Calculated properties

At the DFT-r2SCAN level, the interface of Ge on Si0.25Ge0.75(001) (remark: the alloy is an ordered stand-in) shows a valence band offset (Ge less Si0.25Ge0.75) of 0.20 eV and a conduction band offset (Ge less Si0.25Ge0.75) of 0.07 eV.